## 3C-SiC [F-43m], Sn on C's site, neutral
PBEsol (partly with r2SCAN force constants) + T-matrix results
remark: not checked against measurements
phonon-scattering resonance frequency f_res: 3.6 THz